formula & case & functional & remark & change in polarization across the wall, with oxygen crossing the cation plane [μC/cm2] \\
\hline
180° domain wall of (010) orientation in HfO2 in its polar orthorhombic Pca2_1 structure & with the tetragonal pattern reversed and the polar layers in register, which is locally Pbca, strained across the polar axis by 0% along a and -3% along b & DFT-PBEsol & not checked against measurements & 132.7 \\